First-principles data

TaAs (tantalum arsenide) (I41md), free-standing 0.59 nm thick (001) film, 4 atomic layers thick, inequivalent surfaces, Ta-terminated top covered by an ordered hydrogen overlayer at 8.4 atoms nm⁻² by r²SCAN (remark: magnetic here, unlike the bulk, perhaps spuriously) -> relaxed d_1,2 (top layer = 1) 0.950 Å, relaxed d_2,3 (top layer = 1) 1.958 Å, relaxed d_3,4 (top layer = 1) 1.058 Å
Al3Ir (P63/mmc), free-standing 1.07 nm thick (11-20) film, 5 atomic layers by r²SCAN -> relaxed d_1,2 (top layer = 1) 2.151 Å, relaxed d_2,3 (top layer = 1) 2.153 Å, relaxed d_3,4 (top layer = 1) 2.153 Å
Ta2Si (ditantalum silicide) (I4/mcm), free-standing 0.73 nm thick (110) film, slab of 7 atomic layers cleaved to leave Ta 0.75 Å above the underlying Si plane on each face by r²SCAN -> relaxed d_1,2 (top layer = 1) 0.181 Å, relaxed d_2,3 (top layer = 1) 0.958 Å, relaxed d_3,4 (top layer = 1) 1.377 Å
Al3Ti (titanium trialuminide) (I4/mmm), free-standing 2.28 nm thick (112) film, D0_22 structure, 10 atomic layers thick by r²SCAN (remark: magnetic here, unlike the bulk, perhaps spuriously) -> relaxed d_1,2 (top layer = 1) 2.278 Å, relaxed d_2,3 (top layer = 1) 2.293 Å, relaxed d_3,4 (top layer = 1) 2.283 Å
ScAl (Pm-3m), free-standing 3.02 nm thick (111) film, 31-layer slab, Al-terminated on both sides by r²SCAN -> relaxed d_1,2 (top layer = 1) 0.774 Å, relaxed d_2,3 (top layer = 1) 0.908 Å, relaxed d_3,4 (top layer = 1) 1.107 Å
TaP (I41md), free-standing 0.57 nm thick (001) film, 4 atomic layers, unlike faces with the top one Ta-terminated, with 9 N atoms/nm² adsorbed in an ordered layer on the top face by r²SCAN -> relaxed d_1,2 (top layer = 1) 1.174 Å, relaxed d_2,3 (top layer = 1) 1.857 Å, relaxed d_3,4 (top layer = 1) 0.935 Å
OsSi (osmium monosilicide) (Pm-3m), free-standing 0.73 nm thick (100) film, 5-layer slab, Si-terminated on both sides by r²SCAN (remark: magnetic here, unlike the bulk, perhaps spuriously) -> relaxed d_1,2 (top layer = 1) 1.440 Å, relaxed d_2,3 (top layer = 1) 1.486 Å, relaxed d_3,4 (top layer = 1) 1.486 Å
Ru (ruthenium) (P63/mmc), free-standing 1.17 nm thick (10-10) film, 10-layer slab, Ru-terminated on both sides with an as-cut outer interlayer spacing of 0.78 Å, ordered Cl adlayer on the top surface at 8.7 atoms/nm² by r²SCAN (remark: magnetic here, unlike the bulk, perhaps spuriously) -> relaxed d_1,2 (top layer = 1) 0.876 Å, relaxed d_2,3 (top layer = 1) 1.492 Å, relaxed d_3,4 (top layer = 1) 0.764 Å
RuSi (ruthenium monosilicide) (Pm-3m), free-standing 1.86 nm thick (110) film, thickness of 9 atomic planes by r²SCAN -> relaxed d_1,2 (top layer = 1) 2.049 Å, relaxed d_2,3 (top layer = 1) 2.062 Å, relaxed d_3,4 (top layer = 1) 2.056 Å
PtAl (P213), free-standing 3.1 nm thick (110) film, atomic layers: 54, termination: Al on both faces, as-cut spacing to next Al/Pt layer: 0.65 Å by r²SCAN -> relaxed d_1,2 (top layer = 1) 0.554 Å, relaxed d_2,3 (top layer = 1) 0.600 Å, relaxed d_3,4 (top layer = 1) 0.278 Å
MoSi2 (I4/mmm), free-standing 2.27 nm thick (110) film, 10 atomic layers by r²SCAN -> relaxed d_1,2 (top layer = 1) 2.219 Å, relaxed d_2,3 (top layer = 1) 2.272 Å, relaxed d_3,4 (top layer = 1) 2.263 Å
ZrSi2 (Cmcm), free-standing 2.48 nm thick (010) film, 16 atomic layers, both faces Si-terminated and cut 2.14 Å above the next Zr layer by r²SCAN -> relaxed d_1,2 (top layer = 1) 2.237 Å, relaxed d_2,3 (top layer = 1) 0.663 Å, relaxed d_3,4 (top layer = 1) 1.582 Å
TaN (P-6m2), free-standing 0.72 nm thick (0001) film, 5 atomic layers, both faces Ta-terminated, with 6.7 F atoms/nm² adsorbed in an ordered layer on the top face by r²SCAN (remark: magnetic here, unlike the bulk, perhaps spuriously; not relaxed again in its lowest spin state) -> relaxed d_1,2 (top layer = 1) 1.424 Å, relaxed d_2,3 (top layer = 1) 1.460 Å, relaxed d_3,4 (top layer = 1) 1.410 Å
MoP (molybdenum phosphide) (P-6m2), free-standing 1.13 nm thick (11-20) film, thickness: 7 atomic layers, adsorbate: N (ordered, top side only), coverage: 5.6 atoms/nm² by r²SCAN (remark: magnetic here, unlike the bulk, perhaps spuriously) -> relaxed d_1,2 (top layer = 1) 1.693 Å, relaxed d_2,3 (top layer = 1) 1.648 Å, relaxed d_3,4 (top layer = 1) 1.616 Å